First-principles data

* In4GeBi2S (#121): mBEEF volume 33 Å³/atom
* Al3GaN2AsSb (#25): WC (remark: doubtful: it includes the strain energy of another functional's geometry) energy of formation -0.4 eV/atom